A neutral vacancy on the strontium sublattice in O6 Os1 Sr2 Ti1 in Fm-3m (40-atom simulation cell) was studied in HSE06 (remark: doubtful: the run may have ended in a false, metastable or unconverged electronic or spin state), where its density of states within about 0.4 eV of the Fermi energy equals 0.354 states/eV per atom. Within r2SCAN, the (110) surface of Sr2Sn3O8 in C2/m (16.7 Å film) is found to have a surface energy per unit area of 1.1 J/m^2. Substitutional silicon on the phosphorus site (8-fold site) in monoclinic WP2 (sublattice concentration 1/24) was studied in r2SCAN+SOC, where its density of states within about 0.4 eV of the Fermi energy equals 0.310 states/eV per atom. Substitutional fluorine on the chlorine site in Cl6 K2 Mn1 in Fm-3m (sublattice concentration 1/24) was studied in PBEsol+DMFT, where its maximum PM-phase persistent d-shell moment equals 3.236 Bohr magnetons and its maximum instantaneous local moment of a d shell equals 3.447 Bohr magnetons.